Calculated properties

diamond cubic silicon, Au_Si-Bi_Si, charge +1, spin 3/2, about C3v symmetry, nucleus: Si with 4 Si at 2.35 to 2.36 Å, 5.92 Å from the atom with the most spin, mean of 6 alike by DD-PBE0 on HSE06 geometries (remark: the ground state is unsure; the isotropic part lacks core polarization) -> isotropic ²⁹Si hyperfine coupling a -5.30 MHz, axial ²⁹Si hyperfine coupling b (A∥ = a + 2b) -1.46 MHz
Al substituting for Cu at the Σ5 (310)[001] symmetric tilt grain boundary in fcc Cu, one Al atom per 0.20 nm² of boundary, pulled along its normal at 0 K with the lateral lattice held, 40-site bicrystal 3.6 Å across at its narrowest with boundaries 12 Å apart, strain counted from the clean bicrystal's length by r2SCAN -> distance between the Al-Cu neighbours that the load stretches most (at 0% strain) 2.91 Å, radius of the largest void, to the nearest nucleus (at 0% strain) 2.0 Å
amorphous In-Ga-Zn oxide (In:Ga:Zn = 1:2:1), O atom (bonded to 3 In; 2.96 Å from the defect) at an O vacancy holding two H (charge +2; as one H on metal and a hydroxyl; the missing O was bonded to 1 In, 1 Ga and 1 Zn; nearest metals Zn at 1.9 Å, Ga at 2.1 Å, In at 2.9 Å, Ga at 3.3 Å and Ga at 3.3 Å) by r2SCAN (remark: such values missed their lab check; a learned potential made the glass) -> quadrupole coupling C_Q of ¹⁷O 4.99 MHz, field-gradient asymmetry η 0.43
bond scission in TaCl5* yielding TaCl4* + Cl* on Al-terminated Al3Ta(110) after adsorption of an additional 17.2 Al atoms nm⁻², periodic surface cell of 1.4 square nanometres by harmonic transition-state theory on r2SCAN+rVV10//rev-vdW-DF2 (remark: the same calculation in rev-vdW-DF2 missed its lab check on clean surfaces' barriers; no saddle was found on the path; may be too fast, as any rise to the separated fragments isn't counted) -> log10 of the reaction probability per collision from the gas (300 °C) 0.0
Si–N bond cleavage in the silicon nitride cluster model Si(OH)F2-NHSiH3 by HF with HCl in aqueous solution, 3 more waters included explicitly, 1 mol dm⁻³ etchant with its components already associated, proceeds associatively by LC-ωPBE-D3(BJ)/SMD//B3LYP-D4 (remark: this method missed its lab check) -> Gibbs energy of the reactant complex relative to the separated reactants (25 °C) 22.7 kJ/mol, Gibbs energy of the first transition state relative to the separated reactants (Si-F forms and H transfer, 25 °C) 46.3 kJ/mol, Gibbs energy of the intermediate relative to the separated reactants (adduct, 25 °C) -20.7 kJ/mol, Gibbs energy of the product complex relative to the separated reactants (25 °C) -48.3 kJ/mol
Al(CH3)2Cl adsorbed on Al-terminated Al3Ti(110) precovered with 6.4 I per nm², periodic surface cell of 1.4 square nanometres by rev-vdW-DF2 (remark: the surface itself rearranges; the layer rearranges into a lower form than its reference; an adsorbed state may be short-lived) -> shortest bond from adsorbate Cl to surface Al 2.33 Å, longest Al-C bond length within the adsorbate 1.96 Å, Al-Cl bond length within the adsorbate 2.37 Å
monoclinic zirconia, Rh_Zr, charge -2, spin 1/2, about C1 symmetry, nucleus: O with 2 Zr at 2.00 to 2.11 Å and 1 Rh at 2.15 Å, 2.15 Å from the atom with the most spin by DD-PBE0 on HSE06 geometries (remark: this charge is never the stable one) -> isotropic ¹⁷O hyperfine coupling a -25.1 MHz, axial ¹⁷O hyperfine coupling b (A∥ = a + 2b) -2.67 MHz, quadrupole coupling eQVzz/h of ¹⁷O -2.98 MHz, net spin on the atom (in its Voronoi cell) 0.018 electrons
clean, dimerized Si0.5Ge0.5(100) with p(2x2) dimer buckling, Si atom (in SiH3; bonded to 3 H, and to Ge of the surface) of reacted Si2H6 (split into SiH3 (on Si) and SiH3 (on Ge)), at a coverage of 0.82/nm² by r2SCAN ΔSCF on r2SCAN+rVV10 geometries (remark: not checked against measurements; one random arrangement of the alloy; other products may be lower) -> core-level Si 2p3/2 binding-energy shift (relative to Si bonded to 3 H and Si in gaseous Si2H6) -1.47 eV, initial-state part of the Si 2p3/2 shift (relative to Si bonded to 3 H and Si in gaseous Si2H6) 0.58 eV, final-state (screening) part of the Si 2p3/2 shift (relative to Si bonded to 3 H and Si in gaseous Si2H6) -2.05 eV
clean Pt(111) surface, surface Pt atom (bonded to H and 9 Pt, and to Si of the adsorbate; 0.2 Å above the adsorbate-free surface's top heavy atom) beside reacted SiH2I2 (split into SiH (on Pt), H (on Pt) and 2 × I (on Pt)), at a coverage of 0.94/nm² by r2SCAN on r2SCAN+rVV10 geometries (remark: other products may be lower) -> Bader charge of Pt (ground state) -0.41 e, Bader charge of Pt (with the core hole, counting its charge) -0.28 e
ordered Mg0.25Zn0.75Se [P-43m], Be_Mg, chemically ordered alloy by HSE06 -> only stable charge 0.00 e
amorphous In-Ga oxide (In:Ga = 2:1), In atom (with a share of the trapped electrons; neighbours O at 2.16, 2.19, 2.26, 2.29 and 2.35 Å; nearest metal In at 2.75 Å; 2.08 Å from the defect) at an O vacancy (charge 0; the missing O was bonded to 4 In; nearest metals In at 1.8 Å, In at 2.1 Å, In at 2.3 Å, In at 2.7 Å and Ga at 3.7 Å) by r2SCAN ΔSCF (remark: not checked against measurements; a learned potential made the glass) -> core-level In 3d binding-energy shift (relative to its element's mean in the defect-free film) -0.39 eV
ordered Hf0.5Zr0.5O2 [Pc], Al_Zr-F_O, polar orthorhombic phase, Hf and Zr in alternate (001) planes, charge -1, spin 1/2, on the O site with 1 Hf and 2 Zr at a mean 2.11 Å, about C1 symmetry, nucleus: O with 2 Zr at 2.11 to 2.31 Å and 2 Hf at 2.13 to 2.18 Å, 2.31 Å from the atom with the most spin by r2SCAN on HSE06 geometries (remark: in a test radical the isotropic part was over 25% off the all-electron value) -> isotropic ¹⁷O hyperfine coupling a -13.7 MHz, axial ¹⁷O hyperfine coupling b (A∥ = a + 2b) -6.33 MHz